Calculated properties

Q: What does r²SCAN give for Ce-substituted Pbca ZrO2 (antipolar orthorhombic), Ce/(all cations) = 6.25% (lattice-matched to the polar phase's (111) plane under +1% biaxial strain, own minimum-energy orientation, cation disorder from a single Zr30Ce2O64 SQS) (remark: not checked against measurements)?
A: The pseudocubic short-axis length is 5.107 Å, the intermediate-length cell edge in the pseudocubic setting is 5.141 Å and the longest cell edge in the pseudocubic setting is 5.311 Å.

Task: estimate the binary-encounter-Bethe (BEB) theory on G0W0 levels//ωB97X-D3(BJ) result for gaseous In(allyl)3 (name: tris(allyl)indium) (remark: not checked against measurements).
Answer: 8 eV total electron ionisation (EI) cross-section 0.000830 Å², 10 eV total electron ionisation (EI) cross-section 0.984 Å², 12 eV total electron ionisation (EI) cross-section 2.36 Å², 15 eV total electron ionisation (EI) cross-section 5.69 Å², 20 eV total electron ionisation (EI) cross-section 12.1 Å² and 30 eV total electron ionisation (EI) cross-section 21.3 Å²

Q: What does r2SCAN with HSE06 band edges give for the point defect Re_Hf in ordered Hf0.5Zr0.5O2 (P21, no. 4) (ordered alloy, under the most favorable growth conditions for the defect, Δμ_Re = 0 eV and Δμ_Hf = -6.48 eV relative to the elemental phases) (remark: not checked against measurements)?
A: The E_form at the VBM (q = +3) is -5.22 eV, the E_form at the VBM (q = +2) is -3.59 eV, the E_form at the VBM (q = +1) is -1.67 eV, the E_form at the VBM (q = 0) is 1.37 eV, the E_form at the VBM (q = -1) is 5.54 eV and the E_form at the VBM (q = -2) is 10.14 eV.

Task: estimate the r²SCAN result for interstitial He in CoSi (P213) (another low site, He next to 3 Si and 4 Co, 1.66 Å from the nearest ideal Si site) (remark: not checked against measurements).
Answer: energy above the r2SCAN ground-state configuration (He coordinated by 2 Co and 1 Si, ZPE not included) 0.02 eV

Q: What does DD-PBE0 on HSE06 geometries give for Cd on Al's site in α-Al2O3 (R-3c) (charge +1, spin 1, about C3 symmetry) (remark: such values missed their lab check; not corrected for spin contamination; values under 150 MHz may be the supercell's)?
A: The ZFS parameter D (spin-spin only) is -24 MHz and the magnitude of the spin-spin contribution to the fine-structure parameter E is 0.00 MHz.

Task: estimate the HSE06//r2SCAN+rVV10 result for an isolated In adatom on the clean p(2×2) buckled-dimer Ge(100) surface (remark: the same calculation in r2SCAN+rVV10 missed its lab check on barriers; may depend on the cell and k-mesh).
Answer: Ed (hopping, easiest direction) 0.172 eV and adatom migration barrier for hopping in the second most favourable direction 0.248 eV

Task: estimate the LAK on r2SCAN geometries result for an O atom (bonded to 1 Ga and 3 Zn; 2.58 Å from the defect) at interstitial H (charge -1; as H on metal; nearest metals Zn at 1.7 Å, Zn at 1.7 Å, Ga at 2.6 Å, Ga at 3.0 Å and Zn at 3.6 Å) in amorphous mixed oxide of indium, gallium and zinc in the atomic proportions 1:3:2 (remark: such values missed their lab check; a learned potential made the glass; usually not the lowest form at this charge).
Answer: ¹⁷O C_Q 2.46 MHz

Task: estimate the r2SCAN+rVV10 result for wurtzite-type AlN with yttrium substituted on 8.33% of the cation sites ((0001) layer, -1% biaxial strain, one quasi-random Al44Y4N48 structure, lowest polarization-inversion path found with no constraint on the path, 48 formula units).
Answer: volume per cation site at the transition state 22.00 Å3, c/a (TS) 1.650 and calculated Eg (at the transition state) 3.82 eV

Q: What does RPBE//r2SCAN+rVV10 give for the etch step (*O)2SiF2 + HF(g) + iPrOH(g) → (*O)SiF3 + *OH + CH3(CH(CH3)(OH))(g) (HF breaking the Si-O back bond, with iPrOH as the proton's relay; once the site has reacted with 1 HF) on amorphous SiO2 with a surface OH density of 4.1 nm⁻² (Si site with initial bond lengths Si-F 1.57, 1.58 Å and Si-O 1.60, 1.61 Å, breaking the 1.61 Å bond, 1.45 nm² cell) (remark: not checked against measurements; one patch of a glass that a learned potential made; one site of one small amorphous model; the surface is metastable, as it has a lower form)?
A: The total adsorption energy of the two co-adsorbed reactants (negative for exothermic adsorption) is -0.42 eV.

Task: estimate the r2SCAN+rVV10 result for a Zn atom (in C2H5Zn; bonded to C, and to O of the surface) of the adsorbed product of the step ZnEt2 → ZnEt* + Et* on bare (10-10) facet of hexagonal wurtzite ZnO (0.75 nm⁻² coverage) (remark: the product may have lower forms).
Answer: bond distance R(Zn–C) 1.92 Å, bond length between adsorbate Zn and surface O 1.85 Å and height h above the top non-H atom of the adsorbate-free slab 1.5 Å

Task: estimate the GGA-PBEsol result for Pd at the coincidence interface of Ru(0001) with bcc Ta(110) (one solute atom per 0.76 nm², matched at 6:5 surface cells, rotated by 19.5°, Ta strained by 0.2% and -1.8%) (remark: not checked against measurements; an idealized interface, with no sites tried inside the Ta).
Answer: E_seg at the most favorable segregation site, relative to a substitutional site in bulk Ru (negative if bound) -0.50 eV

Task: estimate the HSE result for an O vacancy near the interface of HfO2/SiO2 on Si(001) (model 2) (1.6 Å into the a-SiO2 layer from interface 3, its second interface with HfO2, bonded to 1 Hf and 2 Si) (remark: one site in one model; one charge is only metastable; the defect moves or rebonds away from this site; not converged with the cell's size; this method missed its lab check; includes rebonding).
Answer: mass-weighted atomic displacement on charge capture or emission, ΔQ (+2/0) 22.2 amu^½ Å